Computed values

Calculations on the ligand transfer F* + SnCl4 → Cl* + SnFCl3, which hands Cl to a top In atom (originally bonded to 6 F) on InF3(01-12) (1.17 nm² cell) with r2SCAN+rVV10 yield a Cl-In distance of the newly formed bond in the product of 2.55 Å.